Computed values

When a neutral Cl vacancy (6-fold site) in MgAg6Cl8 (space group Fm-3m) (30-atom cell) is calculated with PBEsol, the mean outward shift of the defect site's first shell of neighbours is -0.692 Å and the largest shift of a host atom is 0.920 Å.